Calculated properties

gas-phase ligand exchange between WH3Cl2 and SiH4 to form WH4Cl and SiH3Cl; transition-state theory with Eckart tunneling on PBE0-D3(BJ)//ωB97X-D3(BJ) (remark: not checked against measurements; strong spin-orbit coupling is left out); log10 rate constant (cm3 molecule-1 s-1, 100 °C, high-P limit): -22.8; log10 rate constant (cm3 molecule-1 s-1, 200 °C, high-P limit): -20.8; log10 rate constant (cm3 molecule-1 s-1, 300 °C, high-P limit): -19.4; log10 rate constant (cm3 molecule-1 s-1, 400 °C, high-P limit): -18.4